r2SCAN+rVV10 predicts that Ba3SrTe4 in Cmmm has a compression modulus of 33 GPa.

r2SCAN+rVV10 gives SnGaSr2As in No. 11 a compression modulus of 35 GPa.

DFT (r2SCAN) gives V3CoN in Cmcm a compression modulus of 239 GPa.

DFT (r2SCAN) gives Mg7In in P-6m2 a compression modulus of 42 GPa.

DFT (r2SCAN) gives Ca2YPt7P3 in I-4m2 a compression modulus of 155 GPa.

DFT (r2SCAN) gives MnCo2Se4 in No. 227 a compression modulus of 86 GPa.

r2SCAN+U gives V4FeO12 in No. 1 a compression modulus of 46 GPa.

DFT (r2SCAN) gives In6Ba4O13 in No. 45 a compression modulus of 114 GPa.

DFT (r2SCAN) predicts that MnCo4Se8 in No. 216 has a compression modulus of 67 GPa.

r2SCAN+rVV10 predicts that Y5CaTe6 in No. 12 has a compression modulus of 64 GPa.

DFT (r2SCAN) predicts that Pd5ScP in No. 123 has a compression modulus of 171 GPa.

r2SCAN+rVV10 gives BaPdScSe3 in Pnma a compression modulus of 52 GPa.